First-principles data

crystal & symmetry & case & functional & result \\
\hline
Sc2Ir3Rh3B4 & P2/m & Pd substituting for Rh (site 1 of 3), 1 in 6 & r2SCAN+SOC & electronic density of states near the Fermi level (within about 0.4 eV) 0.361 states/eV per atom \\
BaTlAs & P3m1 & (11-20) surface, 9.2 Å film & DFT-r2SCAN & EA 2.6 eV \\